Computed values

YScGaN3 in Imm2 by PW91 => mean electron effective mass 0.36 m_e